First-principles data

Ga₄SnSb₂Te (I4̄2m, No. 121), iodine replacing tellurium, 1 in 4; LDA (remark: doubtful: it includes the strain energy of another functional's geometry); substitution energy: 0.47 eV
Hf₅Ru₄Zn (P4/mmm, No. 123); optB88-vdW; density of states within about 0.4 eV of the Fermi level: 0.345 states/eV per atom